Computed values

At the LDA level, monoclinic Sr₆SeSTe₄ [C2/m] (remark: doubtful: it includes the strain energy of another functional's geometry) shows an energy relative to the composition-weighted average of Sr₃SeTe₂ and Sr₃STe₂ in their P-3m1 forms of 1.116 meV per atom.

According to B3LYP, orthorhombic NaSe [Cmce] has a calculated minimum direct energy gap of 2.436 eV.

At the PBEsol level, Ba2CuO2Cl [R-3m] shows an E_form of -2.19 eV per atom.

According to HISS+SOC, V5Ru [Cmmm] (+1.5% biaxial strain in the (100) plane, other dimensions held) has an electronic density of states near the Fermi level (within about 0.2 eV) of 0.597 states/eV per atom, a ΔE vs. the undeformed cell of 9.791 meV per atom and a half-trace of the in-plane stress tensor (compression negative) of 7.808 GPa.

At the HSE06 level, tetragonal Mg₂AgGaSe₄ [I-42m] (+3.38% shear strain between [100] and [001]) shows a calculated energy gap of 2.43 eV.

According to PET-OMat-S (machine-learned potential), tetragonal TaPt₂Ag [P4/mmm] has a lowest zone-centre optic mode frequency (negative when imaginary) of 84.15 1/cm.

At the r2SCAN+D3(BJ) level, ZrTi2Se6 [P-3m1] shows an atomic volume of 23.0 Å³ per atom.

According to HSE06, tetragonal KAlSiO₄ [I-4] has a calculated energy gap of 6.47 eV.

According to r²SCAN, monoclinic VP₂ [C2/m] (+1.6% uniaxial strain along [001], other dimensions held) (remark: without LO-TO splitting) has a highest-frequency Γ mode without LO–TO splitting of 435 1/cm.

According to rVV10, InGa2TeSe2 [P3m1] has an E_form of -0.43 eV per atom.

At the AM05 level, rhombohedral Ta₂AlC [R3m] (on the lattice of Ta2InC) shows an electronic density of states near the Fermi level (within about 0.2 eV) of 0.378 states/eV per atom and a mean Fermi speed of 5.171 10⁵ m/s.

At the PBEsol level, sphalerite ZnTe (+6.75% shear strain between [001] and [110]) (remark: doubtful) shows a mean clamped-ion dielectric constant of 9.172 and a n_∞ (orientational average) of 3.029. In experiments on unstrained ZnTe (F-43m), the refractive index is 2.76 (at 1240 nm, 298 K). In experiments on unstrained ZnTe (sphalerite, F-43m), the electronic permittivity is 7.28.

According to PBEsol, monoclinic MgCd₂BeSSe₃ [Pm] has a speed of sound (shear waves, polycrystal) of 2.030 km/s and a Debye temperature Θ_D from the average sound velocity of 236.5 K.

According to rev-vdW-DF2, trigonal TiTaGaC [P-3m1] has an electronic density of states near the Fermi level (within about 0.2 eV) of 0.299 states/eV per atom.

According to r²SCAN, tetragonal LiMgTlF₄ [I4mm] has an atomic volume of 15.3 Å³ per atom.

According to HSE06, ZnGeO3 [Amm2] (+1.6% uniaxial strain along [010]) has a calculated minimum direct energy gap of 3.359 eV.

At the optB86b-vdW level, kawazulite (Bi₂Te₂Se) (+3% uniaxial strain along [1-100]) shows a ΔE vs. the undeformed cell of 4.531 meV per atom and a uniaxial stress σ (positive in tension) of 1.498 GPa.

According to HSE06, Lu3CuO6 [P-1] (+2% uniaxial strain along [100]) has a calculated energy gap of 2.03 eV.

At the MS0 level, Al5As2Sb3 [I-4m2] (+1% biaxial strain in the (001) plane) shows a ΔE vs. the undeformed cell of 1.668 meV per atom and a half-trace of the in-plane stress tensor (compression negative) of 0.992 GPa.

At the r2SCAN+SOC level, cubic Ca₂AgCd [Fm-3m] (on the lattice of Ca2AgIn) shows a calculated energy gap of 0.00 eV.

According to r²SCAN, rhombohedral SrBi₂ZrO₆ [R3] (at 4 GPa) has an atomic volume of 15.1 Å³ per atom.

According to r²SCAN, tetragonal EuMnCoP₂ [I-4m2] (remark: doubtful: it relaxed to a cell whose proportions differ from the given one's by over 8%) has an atomic volume of 16.7 Å³ per atom.

At the optB88-vdW level, rhombohedral BiPSe₃ [R3m] (at 3 GPa) (remark: doubtful: the k-points may have missed a band edge, or a crossing of bands) shows a calculated minimum direct energy gap of 0.388 eV.

At the PBEsol level, Ga2Al2N3P [Cmm2] shows a speed of sound (shear waves, polycrystal) of 4.405 km/s and a Debye temperature Θ_D from the average sound velocity of 621.0 K.